DFT results

optB88-vdW run on MgCu2SiS2Te2 (space group C2, No. 5) finished: volume = 23.9 Å³/atom
PBEsol+SOC run on RuIr4 (space group R-3m) finished: computed band gap = 0.00 eV
r2SCAN run on 8H-zinc monosulfide, (10-10) in-plane biaxial strain of -1.2% finished: energy relative to the unstrained cell = 2.503 meV/atom, mean in-plane stress, positive in tension = -1.718 GPa
PBEsol run on MgSn4Se5 (space group R-3m, No. 166), ε_biax = +1% in the (0001) plane, all other strains zero (remark: without LO-TO splitting) finished: top optical phonon = 221 cm-1